- CrO(PO4) (space group P4/n): SCAN volume 11.2 Å³ per atom
- Ca7Cu8ZnO16 (space group P4mm): HSE06 hybrid DFT volume 11.8 Å³ per atom
- KMnS2 (space group C2/m): r2SCAN meta-GGA volume 24.7 Å³ per atom
- Ca3BiBO3 (space group P63/mmc): r2SCAN meta-GGA volume 18.8 Å³ per atom
- VW11Pb (space group I4/mmm): r2SCAN meta-GGA volume 16.7 Å³ per atom
- GdAl23Ge6O48 (space group Pm): PBE0 volume 9.9 Å³ per atom
- MgTiN2 (space group P4/nmm): r2SCAN meta-GGA volume 11.9 Å³ per atom
- CuBS2 (space group I-42d): r2SCAN meta-GGA volume 14.1 Å³ per atom
- Cu2Cd3Ge4S12 (space group I-4): r2SCAN meta-GGA volume 22.1 Å³ per atom
- ZnGaPS (space group Pmn21): HSE06 hybrid DFT volume 20.2 Å³ per atom
- Hf2TaNbC4 (space group R-3m): r2SCAN meta-GGA volume 11.8 Å³ per atom
- KSr2Cr4P4 (space group P4mm): r2SCAN+rVV10 volume 22.5 Å³ per atom
- MoBAs (space group Cmmm): r2SCAN meta-GGA volume 14.3 Å³ per atom
- ScIrMo6O16 (space group Immm): r2SCAN+U volume 11.4 Å³ per atom
- Pb4Pt3Sn5O24 (space group P2): HSEsol volume 12.0 Å³ per atom
- Sn(SO4)(SeO4) (space group P-3): r2SCAN+rVV10 volume 13.2 Å³ per atom